crystal & system & functional & remark & sulfur binding energy referenced to the isolated atom (Fermi energy at the center of the In$_{0.5}$Ga$_{0.5}$As bandgap, positive if favorable) [eV] \\
\hline
As dangling bond backed by one each of Al, Ga and In, with an S atom added, near the interface of Al$_2$O$_3$ on As-terminated In$_{0.5}$Ga$_{0.5}$As(001) & 0.8 Å into the In0.5Ga0.5As from interface 2, the lower As-terminated (001) face of In0.5Ga0.5As against Al2O3 & HISS & one site in one model; the defect moves or rebonds away from this site; the site was built around H, so may be tight; a lower structure may be missing; the passivant also bonds to other atoms; a nearby site is lower; a lower state of another sort isn't counted; not checked against measurements & 3.35 \\